First-principles data

the reaction H2O* + O* → 2 OH* on Si-terminated Mo3Si(110) precovered with 11.8 O per nm² (1.35 nm² cell) was studied in RPBE//rev-vdW-DF2 (remark: the surface itself rearranges; the layer has a lower arrangement that the search missed; the layer rearranges into a higher form than its reference, and a lower one may exist; the top lies below the separated reactants or products), where its activation barrier for the back reaction starting from separately adsorbed products equals 1.25 eV.
Be replacing Ga (Be_Ga) in β-Ga₂O₃ (charge 0, spin 1/2, on the Ga site with 4 O at a mean 1.84 Å, about Cs symmetry, nucleus: Ga with 4 O at 1.83 to 1.88 Å, 4.38 Å from the atom with the most spin) was studied in DD-PBE0 on HSE06 geometries (remark: the isotropic part lacks core polarization), where its gallium-69 contact hyperfine constant equals -2.50 MHz and its Ga-69 dipolar hyperfine constant A_dip (A∥ = A_iso + 2A_dip) equals 0.20 MHz.
Within HSE, the Li-Na pair (Li_Mg–Na_Mg) in MgO (charge -1, spin 1/2, about Cs symmetry, nucleus: O with 4 Mg at 2.00 to 2.05 Å, 1 Li at 2.11 Å and 1 Na at 2.20 Å, 3.27 Å from the atom with the most spin) (remark: HSE06, which gave the structure, may spread the hole too far) is found to have a PAW-sphere p spin population of the atom of 0.034 electrons.
Within HSE06 (relaxed in HSE06), substitutional F at the O site in low-density amorphous InGaZnO₄ (ρ = 4.75 g/cm³) (on the oxygen site formerly bound to gallium at 1.88 Å, zinc at 2.01 Å and indium at 2.26 and 2.45 Å) (remark: a learned potential made the glass; not checked against measurements; one site in one model; one of its charges may have a lower form; includes a lasting rearrangement of the glass) is found to have a (+1/−1) level's depth below the conduction band minimum of -0.15 eV.
Within transition-state theory on r2SCAN+rVV10, a single aluminum adatom on aluminum (111) with titanium on a quarter of the top-layer lattice sites (remark: not checked against measurements; the added element's arrangement is assumed; only a scale, as the barrier is under 3 kT) is found to have a per-path rate constant for hopping in the lowest-barrier direction at 25 °C of 2.1e+11 s⁻¹, a per-path rate constant for hopping in the lowest-barrier direction at 100 °C of 3.6e+11 s⁻¹, a per-path rate constant for hopping in the lowest-barrier direction at 250 °C of 6.5e+11 s⁻¹ and a per-path rate constant for hopping in the lowest-barrier direction at 400 °C of 9.1e+11 s⁻¹.
A Mo interstitial (Moᵢ) in AsGa (spin magnetic moments of 1 and 0 μB in charge states +1 and 0, respectively) was studied in HSE, where its (+1/0) level relative to the valence band maximum equals 0.86 eV and its (+1/0) level's depth below the conduction band minimum equals 0.49 eV.
An O atom (bonded to 4 In; 2.96 Å from the defect) at interstitial H (charge -1; as H on metal; nearest metals Ga at 1.6 Å, In at 2.3 Å, Zn at 2.7 Å, In at 2.8 Å and In at 3.3 Å) in amorphous In-Ga-Zn oxide (In:Ga:Zn = 3:2:1) was studied in r²SCAN (remark: such values missed their lab check; a learned potential made the glass; usually not the lowest form at this charge), where its nuclear quadrupole coupling constant C_Q of ¹⁷O equals -1.44 MHz and its quadrupole asymmetry parameter η equals 0.39.
the H₃PO₄-assisted attack of water on SiF₃-OAl(OH)₂(H₂O) (a cluster representing aluminum silicate) that breaks the Si–O bond in aqueous solution (3 additional explicit water molecules, 1 M etchant, associative mechanism) was studied in r2SCAN-D4/SMD//B3LYP-D4 (remark: this method missed its lab check; includes the metal's uptake of water; the metal may hold too few waters; forms with a further bridge, which can be much lower, were left out), where its relative Gibbs energy of the pre-reactive complex (25 °C, separated reactants as zero) equals -48.9 kJ/mol, its ΔG‡(TS1) vs. separated reactants (Si–O formation + H transfer, 25 °C) equals -15.3 kJ/mol, its G(first intermediate, adduct) − G(separated reactants) at 25 °C equals -35.8 kJ/mol, its Gibbs free energy of TS2 (Si–O bond formation with H transfer) relative to the separated reactants at 25 °C equals -1.2 kJ/mol, its ΔG(IM2) relative to isolated reactants (adduct, T = 25 °C) equals -36.7 kJ/mol and its ΔG(INT3, adduct) vs. separated reactants at 25 °C equals -33.9 kJ/mol.
gaseous Sc(NH2) (name: amidoscandium) was studied in G0W0@ωB97X-D3(BJ)//ωB97X-D3(BJ) (remark: not checked against measurements), where its vertical ionization energy from occupied level 1 (counted from the HOMO, degenerate levels as one) equals 6.1 eV, its vertical ionization energy from occupied level 2 (counted from the HOMO, degenerate levels as one) equals 6.1 eV, its vertical ionization energy from occupied level 3 (counted from the HOMO, degenerate levels as one) equals 9.6 eV, its vertical ionization energy from occupied level 4 (counted from the HOMO, degenerate levels as one) equals 12.6 eV, its vertical ionization energy from occupied level 5 (counted from the HOMO, degenerate levels as one) equals 15.9 eV and its vertical ionization energy from occupied level 6 (counted from the HOMO, degenerate levels as one) equals 25.4 eV.
Within rev-vdW-DF2, atomic Ru adsorbed on Ru(0001) precovered with 3.9 CO per nm² (1.02 nm² surface supercell) is found to have a shortest Ru_ads–Ru_surf distance of 2.37 Å.
Within r²SCAN, an O atom (bonded to 1 In, 1 Ga and 2 Zn; 2.59 Å from the defect) at an O vacancy with one H 3.2 Å away (charge -1; as H on metal; the missing O was bonded to 1 In, 1 Ga and 1 Zn; the metals nearest to the vacant site are In at 1.7 Å, In at 2.0 Å, In at 2.3 Å, Zn at 2.3 Å and Zn at 3.7 Å) in amorphous 5:1:6 indium-gallium-zinc oxide (remark: such values missed their lab check; a learned potential made the glass; the structure isn't a minimum in HSE06; metals trap two of the electrons, and in HSE06 such forms are almost never as stable as charge +1; the sign means little, as η is near 1) is found to have a nuclear quadrupole coupling constant C_Q of ¹⁷O of 2.57 MHz and a quadrupole asymmetry parameter η of 0.90.
Within G0W0@ωB97X-D3(BJ)//ωB97X-D3(BJ), gaseous GaH(OMe)2 (name: hydridodimethoxogallium) (remark: not checked against measurements) is found to have a vertical ionization energy from occupied level 8 (counted from the HOMO, degenerate levels as one) of 15.4 eV, a vertical ionization energy from occupied level 9 (counted from the HOMO, degenerate levels as one) of 15.7 eV, a vertical ionization energy from occupied level 10 (counted from the HOMO, degenerate levels as one) of 16.8 eV, a vertical ionization energy from occupied level 11 (counted from the HOMO, degenerate levels as one) of 22.0 eV, a vertical ionization energy from occupied level 12 (counted from the HOMO, degenerate levels as one) of 26.6 eV and a vertical ionization energy from occupied level 13 (counted from the HOMO, degenerate levels as one) of 30.5 eV.
Within r2SCAN ΔSCF on r2SCAN+rVV10 geometries, a surface Ti atom (bonded to 2 F and 4 O, and to O of the adsorbate; 1.5 Å below the adsorbate-free surface's top heavy atom) beside intact adsorbed EtOH on fluorinated anatase TiO2(101), with 5.2 terminal F and 5.2 bridging F per nm² (coverage 0.86 per nm²) (remark: its lab check passed, but had no case like this; less sure, as electrons probably drifted into a level that the hole pulls down; less sure for a transition metal in a compound) is found to have a Ti 2p3/2 relative binding energy (substrate line set to zero) of 0.67 eV and a final-state (screening) contribution to the Ti 2p3/2 binding energy shift from the substrate line of 0.26 eV.
Within RPBE//rev-vdW-DF2, the reaction Zr(CH3CH(CH2)CH3)CpCl2* → Zr(CH3C(CH2)CH3)CpCl2* + H* on Al-terminated D023-ZrAl3(110) (remark: this method puts whole depositions too far uphill; a bond is so stretched that an adsorbate may be little more than its pieces) is found to have a reaction energy with each species adsorbed separately of 0.45 eV.
Within HSE, an Al vacancy near the interface of Si₃N₄ on the polar faces of Al₀.₂₅Ga₀.₇₅N (distance into Al₀.₂₅Ga₀.₇₅N from interface 1 of 5.8 Å, interface 1 being the metal-polar (0001) face of Al₀.₂₅Ga₀.₇₅N against Si₃N₄, neighbours 4 N) (remark: one site in one model; shallow levels aren't counted; the defect moves or rebonds away from this site) is found to have a lowest-energy charge state with the Fermi level at the Al₀.₂₅Ga₀.₇₅N valence band edge of 4 e and an equilibrium charge state with E_F at the conduction band edge of Al₀.₂₅Ga₀.₇₅N of -3 e.
Within HISS, the B-vacancy pair (B_Ge–v_Ge) in zinc-blende GeSi (chemically ordered alloy, total spin moment of 0 μ_B in the -1 charge state and 1 μ_B in the -2 charge state, with the -1 state in a metastable geometry) (remark: the same atoms are lower as another defect; the spin is unsure; the pair isn't bound at some charges; such values missed their lab check) is found to have a 0 K emission peak width (FWHM) for capture of a CBM electron by the -1 charge state of 0.12 eV and a 0 K emission peak width (FWHM) for capture of a VBM hole by the -2 charge state of 0.17 eV.